Computed values

- orthorhombic CaVO3 in Pnma, Bi substituting for Ca, 1 in 8: GAM (remark: doubtful: the cells may be in different spin or electronic states, so their differences needn't come from the stated change) total spin moment per cell 8.999 μB
- SnGe<sub>2</sub>Si<sub>9</sub> in R3, no. 146, point defect N<sub>Ge</sub> (site 2 of 2), 1-in-8 replacement: rev-vdW-DF2 total spin moment per cell 0.988 μB, maximum atom-resolved spin moment 0.238 μB
- theta-Al2O3 in C2/m, Ge substituting for Al (4-fold site), 1 in 24: PBEsol+SOC total spin moment per cell 1 μB, maximum atom-resolved spin moment 0.285 μB, largest orbital moment magnitude on any atom 0.001 μB
- PdCuGaO4 in Imma, neutral Pd vacancy, 28-atom cell: PBEsol total spin moment per cell 4 μB, maximum atom-resolved spin moment 0.538 μB
- MgBi2O6 in P42/mnm, Sc substituting for Bi, 1 in 8: vdW-DF2 (remark: doubtful: the moment doesn't fit the electron count, so bands are partly filled on this k-mesh) total spin moment per cell 0.889 μB, maximum atom-resolved spin moment 0.268 μB
- rock-salt potassium chloride in Fm-3m, no. 225, point defect O<sub>Cl</sub>, doped with 25% oxygen: r2SCAN total spin moment per cell 1 μB
- Cs2HfF4Cl2 in C2/m, Te substituting for Cl, 1 in 8: r2SCAN+D3(BJ)-ATM (remark: doubtful: it relaxed to a cell whose proportions differ from the given one's by over 8%) total spin moment per cell 1 μB, maximum atom-resolved spin moment 0.602 μB
- CsCdZn<sub>3</sub>As<sub>3</sub> in Pmm2, no. 25, neutral point defect V<sub>As</sub> (next to 2 Cd and 2 Zn), 32 atoms per supercell: HSE06 (remark: doubtful) total spin moment per cell 0.500 μB, maximum atom-resolved spin moment 0.084 μB
- lithium trivanadate (LiV<sub>3</sub>O<sub>8</sub>) in P2<sub>1</sub>/m, no. 11, neutral point defect Va<sub>O</sub> (site 7 of 8), 48 atoms per supercell: r2SCAN total spin moment per cell 2 μB, maximum atom-resolved spin moment 0.865 μB
- cubic hafnium(IV) nitride, point defect Co<sub>Hf</sub>, 1-in-12 replacement: LDA (remark: doubtful) total spin moment per cell 0.180 μB, maximum atom-resolved spin moment 0.083 μB
- ThTlTe<sub>2</sub>Cl in P-1, no. 2, point defect Se<sub>Cl</sub>, 1-in-6 replacement: PBEsol (remark: doubtful) total spin moment per cell 0.500 μB, maximum atom-resolved spin moment 0.143 μB
- Sr3Ca3As4P2 in P-62m, Ge substituting for P, 1 in 6: HSE06 (remark: doubtful) total spin moment per cell 1 μB
- Ba<sub>3</sub>NiO<sub>4</sub> in R-3c, no. 167, point defect H<sub>O</sub> (next to 1 Ni), 1-in-16 replacement: r2SCAN+rVV10 total spin moment per cell 7 μB, maximum atom-resolved spin moment 1.390 μB
- zinc-blende magnesium selenide, point defect Cr<sub>Mg</sub>, doped with 12.5% chromium: r2SCAN+SOC total spin moment per cell 4.001 μB, maximum atom-resolved spin moment 3.789 μB, largest orbital moment magnitude on any atom 0.014 μB
- Mg3Y2Si3N8 in Pm, neutral Y interstitial, 32-atom cell: WC (remark: doubtful) total spin moment per cell 0.000 μB, maximum atom-resolved spin moment 0.000 μB
- titania-II, point defect Co<sub>Ti</sub>, 1-in-8 replacement: r2SCAN+rVV10 total spin moment per cell 5 μB, maximum atom-resolved spin moment 3.158 μB